First-principles data

1. reaction of AlCl₃ with CH₃CH₂OH to form Al(CH₃CH₂O)Cl₂ and HCl in the gas phase: collision-limit rate theory on PW6B95-D3(BJ)//ωB97X-D3(BJ) (remark: the same calculation in ωB97M-V missed its lab check on rates; no saddle was found, and the real rate may be far lower; the pair may be trapped as a complex) log10 of an upper bound on the rate constant in cm³ molecule⁻¹ s⁻¹ (100 °C, high-pressure limit) -11.8, log10 of an upper bound on the rate constant in cm³ molecule⁻¹ s⁻¹ (200 °C, high-pressure limit) -11.4, log10 of an upper bound on the rate constant in cm³ molecule⁻¹ s⁻¹ (300 °C, high-pressure limit) -11.2, log10 of an upper bound on the rate constant in cm³ molecule⁻¹ s⁻¹ (400 °C, high-pressure limit) -11.0
2. low-cristobalite SiO₂(101) (single-silanol coverage: 4.9 nm⁻²), band of the antisymmetric deformation of CH3 bonded to Si (6 modes per cell) at the reacting site before the step O-SiMe3* + GaMe3 → O-GaMe2* + SiMe4 (earlier: SiMe3(NMe2) binds at O-H and loses NMe2 as HNMe2), cell area 1.6 nm²: r2SCAN+rVV10 (remark: not checked against measurements) infrared intensity (per cell, field normal to the surface) 9.0 km/mol
3. p(2×2)-O on Ir(111) at a quarter monolayer in fcc hollows, gain peak (mostly the C-H stretch of CH2 bonded to two C; the lower in wavenumber of 2 such) in the infrared difference spectrum (after less before, reacting groups only, field normal to the surface, 20 cm-1 line width) of the step Ru(EtCp)2 → C14H17Ru* + H* (Ru(EtCp)2 dissociates at a C-H bond of an ethyl's CH3), cell area 1.0 nm²: r2SCAN+rVV10 (remark: not checked against measurements; the product may have lower forms) infrared intensity gained (per cell, as that of one line of the same height) 15 km/mol
4. amorphous InGaZnO_x (In/Ga/Zn molar ratio 5/1/6), O atom (bonded to 3 In and 1 Zn; 3.84 Å from the defect) at interstitial H (charge +1; as a hydroxyl; nearest metals Ga at 2.4 Å, In at 2.6 Å, Zn at 2.9 Å, In at 3.1 Å and In at 3.2 Å): r2SCAN (remark: such values missed their lab check; a learned potential made the glass) quadrupole coupling C_Q of ¹⁷O -3.22 MHz, field-gradient asymmetry η 0.86
5. m-ZrO₂, N at the O position adjacent to Mg at the Zr position, charge +2, spin 1/2, on the O site with 3 Zr at a mean 2.09 Å, about C1 symmetry, nucleus: Zr with 7 O at 2.05 to 2.29 Å, 3.09 Å from the atom with the most spin: PBEsol on HSE06 geometries (remark: the isotropic part is numerically unsure by about 3 MHz; the isotropic part lacks core polarization) isotropic ⁹¹Zr hyperfine coupling a -15.8 MHz
6. interstitial H near the interface of amorphous La2O3 on amorphous HfO2, 5.2 Å into the amorphous HfO2 from interface 1, bonded to 1 O at charge +1, bonded to 3 Hf at charge -1: r2SCAN (remark: one site in one model; the same calculation in HSE06 missed its lab check) transition level above valence band of amorphous La2O3 (+1/-1) 2.29 eV
7. reaction Cu(P(CH3)3)Cp(g) + 23/2 O3(g) → Cu(s) + P(CH3)3(g) + 4 CO2(g) + CO(g) + 23/2 O2(g) + 5/2 H2O(g): ωB97M-V with measured sublimation enthalpies (remark: this method missed its lab check) reaction enthalpy at 298 K -46.55 eV
8. organosilica glass (SiCOH) with Si:CH3 = 3:1 (model composition Si₃₀C₁₀O₅₅H₃₀), reaction Si-O + CH3OH → Si-OCH3 + H-O of one molecule with one Si-O bond, cleavage of one 1.63 Å bond chosen for a low-lying product, between an attacked Si bonded to 3 O and 1 C and a leaving O bridging 2 Si at an angle of 151°: PBE0-D3(BJ) on r2SCAN+rVV10 geometries (remark: not checked against measurements; the glass is a bond-switching model) energy of the molecule beside the bond before it reacts (relative to the free gas and the empty glass) -0.10 eV
9. Ru(EtCp)2 adsorbed on hydroxylated hexagonal La2O3(0001), with 10.0 OH per nm², molecular adsorption, coverage 0.83 nm⁻²: r2SCAN+rVV10 (remark: one of several forms of this termination; the surface is metastable, as it has a lower form) net Bader charge on the adsorbate -0.01 e, vacuum level shift on adsorption -0.23 eV
10. c-BN, Au at the B position: DD-RSH-CAM emission width at 300 K (electron capture at charge 0) 0.57 eV
11. 4H-SiC, Hg at the Si position, 4H polytype, charge 0, spin 1, on the hexagonal site of Si, about Cs symmetry, nucleus: Si with 4 C at 1.84 to 1.88 Å, 1.84 Å from the atom with the most spin: HSE06 (remark: the isotropic part lacks core polarization) isotropic ²⁹Si hyperfine coupling a 11.5 MHz, axial ²⁹Si hyperfine coupling b (A∥ = a + 2b) 0.16 MHz
12. zinc-blende GaSb in F-43m, Ti on Ga's site, in its lowest form at each charge: r2SCAN (remark: not checked against measurements) relaxation volume (charge -1, Fermi level at the valence band top) 8.1 Å³, relaxation volume (charge -1, Fermi level at the conduction band bottom) -14.5 Å³, slope of the formation energy with tensile biaxial strain in the (001) plane (charge -1, Fermi level at the valence band top) -31 meV/%, slope of the formation energy with tensile strain under uniaxial stress along [110] (charge -1, Fermi level at the valence band top) -15 meV/%
13. amorphous In-Ga-Zn oxide (In:Ga:Zn = 1:1:2), O atom (bonded to 1 In and 3 Zn; 3.36 Å from the defect) at interstitial H (charge +1; as a hydroxyl; nearest metals Zn at 2.4 Å, Zn at 2.4 Å, Zn at 2.5 Å, In at 2.7 Å and Zn at 2.8 Å): HSE06 on r2SCAN geometries (remark: such values missed their lab check; a learned potential made the glass; includes a lasting rearrangement of the glass) quadrupole coupling C_Q of ¹⁷O -2.22 MHz
14. MgO in Fm-3m, Ag on Mg's site, net spin 1 μB at charge +2 and 2 μB at charge +1: r2SCAN (remark: one charge would lose its carrier to a band; from an extrapolated curve; such barriers missed their lab check, and real ones can be far lower) Marcus capture barrier (hole capture at charge +1) 0.33 eV
15. the reaction Ni(PF3)4* → Ni(PF3)3* + PF3* on Al/Ni-terminated NiAl(110) precovered with 1.8 CH3CH(CH2)CH3 per nm², 1.64 nm² cell: r2SCAN+rVV10//rev-vdW-DF2 (remark: the same calculation in rev-vdW-DF2 missed its lab check on clean surfaces' barriers; only an estimate, as no saddle converged) activation barrier from the adsorbed reactant 1.57 eV, energy of the transition state relative to the gas-phase reactant 0.84 eV, energy of the transition state less that on the clean surface, both relative to the gas -0.17 eV
16. RhCl₃ + GeH₄ → RhHCl₂ + GeH₃Cl (gas-phase ligand exchange): PBE0-D3(BJ)//ωB97X-D3(BJ) (remark: not checked against measurements; a ground state's spin is unsure) activation enthalpy at 298 K (from separated reactants, triplet path) -59.5 kJ/mol
17. CH₂CH₂OH adsorbed on the Ru(0001) surface precovered with 2.0 × 10^14 CH₂CHCHCH₂/cm², surface cell area 1.02 nm²: rev-vdW-DF2 shortest bond from adsorbate C to surface Ru 2.17 Å, shortest bond from adsorbate O to surface Ru 2.28 Å, longest C-H bond length within the adsorbate 1.15 Å, C-C bond length within the adsorbate 1.52 Å, C-O bond length within the adsorbate 1.46 Å, O-H bond length within the adsorbate 0.99 Å
18. Si3N4 on the polar faces of GaN, Si dangling bond (backed by three N) (charge 0; spin moment 1 μB; 1.0 Å into the amorphous Si3N4 from the interface at the N face (000-1) of GaN; nearest its centre are Si at 0.0 Å, N at 1.8 Å and N at 1.8 Å) in a stack: PBEsol on HSE06 geometries (remark: atoms' shifts narrowly missed their lab check; one small model of the interface) initial-state Ga 2p binding-energy shift caused by the defect (mean over 2 atoms 3.1 Å from the defect's centre) -0.01 eV, initial-state Si 2p binding-energy shift caused by the defect (one atom 3.2 Å from the defect's centre) -0.01 eV, initial-state Si 2p binding-energy shift caused by the defect (one atom 3.3 Å from the defect's centre) -0.02 eV, initial-state N 1s binding-energy shift caused by the defect (one atom 3.5 Å from the defect's centre) 0.02 eV, initial-state N 1s binding-energy shift caused by the defect (mean over 2 atoms 3.6 Å from the defect's centre) 0.00 eV
19. Ti diffusion along the Σ3 (112)[1-10] symmetric tilt grain boundary in fcc Al: RPBE (remark: the same calculation in r2SCAN missed its lab check) activation energy including any defect formation (along [1-10]) 1.47 eV, activation energy including any defect formation (along [11-1]) 1.80 eV, activation energy in the easiest direction minus the bulk's -0.59 eV, activation energy in the easiest direction minus the bulk's, plus the segregation energy -0.68 eV
20. an extra Co atom in amorphous Zr2Al2O7, charge 0, mean over cells' lowest sites: DD-PBE0 on r2SCAN geometries (remark: not checked against measurements; a learned potential made the glass; charge or spin leaves the guest in some cells) solution energy (against a free Co atom) -1.23 eV
21. ordered Ga₀.₂₅Al₀.₇₅P in P-43m, Cr at the Ga position, chemically ordered alloy: HSE06 (remark: less sure for a partly filled d or f shell; a charge may not be stable; this method missed its lab check) transition level above valence band (-1/-2) 2.28 eV, transition level below conduction band (-1/-2) 0.02 eV
22. Si₂Cl₆(ads) → SiCl₂SiCl₃(ads) + Cl(ads) on tetragonal MoSi₂(112) (Si termination, Si precoverage 16.9 nm⁻²), surface cell area 1.24 nm²: rev-vdW-DF2 (remark: this method missed its lab check on clean surfaces' barriers; the layer has a lower arrangement that the search missed; the surface itself rearranges; counts from the reactant's rearranged layer; DFT didn't follow the whole path) energy of the transition state relative to the gas-phase reactant -0.44 eV
23. reaction NiCl2* + SiH3* → NiCl* + SiH3Cl* on Ni/Si-terminated NiSi(010) (axes b < a < c): harmonic transition-state theory on RPBE//rev-vdW-DF2 log10 of the backward rate constant in s⁻¹ (300 °C, per site at unit coverages) 7.9
24. aqueous cleavage of the Si-O bond of Si-OH at a corner of the cage Si4O6, whose other corners bear H (a cluster model of SiO2) by water, neat H₂O, associative path, 3 added explicit H₂O: PBE0-D3(BJ)/SMD//B3LYP-D4 (remark: this method missed its lab check) Gibbs energy barrier at 25 °C (largest rise from the reactants or any minimum reached first) 42.8 kJ/mol, log10 of the Eyring rate per bond in s⁻¹ (25 °C, in pure water) 5.3